First-principles data

We ran TASK on AlBAs2 in P-4m2, #115 and found that its calculated minimum vertical band gap is 1.226 eV.